Calculated properties

monoclinic ZrO2 (P21/c), N on O's site next to Ta on Zr's site, charge -1, spin 1/2, on the O site with 4 Zr at a mean 2.21 Å, about C1 symmetry, nucleus: Zr with 6 O at 2.07 to 2.32 Å and 1 N at 2.19 Å, 3.26 Å from the atom with the most spin | r²SCAN on HSE06 geometries (remark: hardly checked against measurements for such a metal; the isotropic part is numerically unsure by about 3 MHz; the isotropic part lacks core polarization; in a test radical the isotropic part was over 25% off the all-electron value) | a_iso(⁹¹Zr): 15.5 MHz
monoclinic HfO₂ (P2₁/c), Zr(Hf)–Sc(Hf), charge +1, spin 1, about C1 symmetry, nucleus: Zr with 7 O at 2.04 to 2.28 Å, part of the defect, 4.53 Å from the atom with the most spin | PBEsol on HSE06 geometries (remark: the isotropic part is numerically unsure by about 3 MHz; the isotropic part lacks core polarization) | a_iso(⁹¹Zr): 1.36 MHz
ordered Hf₀.₅Zr₀.₅O₂ (Pc), N(O)–Al(Hf), polar orthorhombic phase, Hf and Zr in alternate (001) planes, charge -1, spin 1/2, on the O site with 2 Hf and 1 Zr at a mean 2.11 Å, about C1 symmetry, nucleus: Zr with 6 O at 2.01 to 2.34 Å and 1 N at 2.25 Å, 2.25 Å from the atom with the most spin | hybrid DFT (HSE06) (remark: this charge is never the stable one; the isotropic part is numerically unsure by about 3 MHz; the isotropic part lacks core polarization) | a_iso(⁹¹Zr): 8.93 MHz
α-Al₂O₃, Zr(Al)–N(O), charge +1, spin 1/2, about C1 symmetry, nucleus: Zr with 5 O at 1.97 to 2.17 Å and 1 N at 2.18 Å, part of the defect, 2.18 Å from the atom with the most spin | r²SCAN on HSE06 geometries (remark: the isotropic part is numerically unsure by about 3 MHz; the isotropic part lacks core polarization; in a test radical the isotropic part was over 25% off the all-electron value) | a_iso(⁹¹Zr): -39.7 MHz
zircon-type ZrSiO₄, Hᵢ–Hᵢ, charge -1, spin 1/2, about C1 symmetry, nucleus: Zr with 8 O at 2.19 to 2.33 Å and 1 H at 2.31 Å, with the most spin | hybrid DFT (HSE06) (remark: hardly checked against measurements for such a metal; this charge is never the stable one; much of the isotropic part may be the PAW potential's error; the isotropic part is numerically unsure by about 3 MHz; the orbital term is left out, and may be large; the isotropic part lacks core polarization) | a_iso(⁹¹Zr): 117 MHz
wurtzite AlN (P63mc), S on N's site next to Zr on Al's site, charge -1, spin 1/2, about C1 symmetry, nucleus: Zr with 4 N at 2.13 to 2.50 Å and 1 S at 2.42 Å, part of the defect and with the most spin | PBEsol on HSE06 geometries (remark: hardly checked against measurements for such a metal; the ground state is unsure; much of the isotropic part may be the PAW potential's error; the isotropic part is numerically unsure by about 3 MHz; the orbital term is left out, and may be large; the isotropic part lacks core polarization) | a_iso(⁹¹Zr): 44.6 MHz
quartz (SiO₂) (P3₂21), Zr(Si)–Zr(Si), charge +1, spin 1/2, about C1 symmetry, nucleus: Zr with 6 O at 1.90 to 2.83 Å, part of the defect, 2.17 Å from the atom with the most spin | hybrid DFT (HSE06) (remark: the isotropic part is numerically unsure by about 3 MHz; the isotropic part lacks core polarization) | a_iso(⁹¹Zr): 19.1 MHz
beta-Ga2O3 (C2/m), Li on Ga's site next to Zr on Ga's site, charge +1, spin 1, on the Ga site with 4 O at a mean 1.84 Å and the Ga site with 6 O at a mean 2.00 Å, about C1 symmetry, nucleus: Zr with 6 O at 2.03 to 2.17 Å, part of the defect, 4.85 Å from the atom with the most spin | hybrid DFT (HSE06) (remark: the isotropic part is numerically unsure by about 3 MHz; the isotropic part lacks core polarization) | a_iso(⁹¹Zr): 0.00 MHz